DFT results

stannite-type Cu2ZnSiTe4 / hybrid DFT (HSE06) / birefringence at 248 nm on HSE06's bands: 0.089 / refractive index at 248 nm on HSE06's bands: 2.76
CuZn2GaTe4 [I-42m] / hybrid DFT (HSE06) / birefringence at 248 nm on HSE06's bands: 0.127 / refractive index at 248 nm on HSE06's bands: 3.14
Na3Mg2SbS6 [C2/m] / hybrid DFT (HSE06) / birefringence at 248 nm on HSE06's bands: 0.133 / refractive index at 248 nm on HSE06's bands: 2.85